Task: estimate the r²SCAN+rVV10 result for the (102) MgBeSn₂As₄ surface [I4̄2m, no. 121].
Answer: surface energy σ 0.84 J/m2

Q: What does r2SCAN meta-GGA give for the (110) TaRuPd₂ surface [I4/mmm, no. 139]?
A: The surface energy σ is 2.38 J/m2.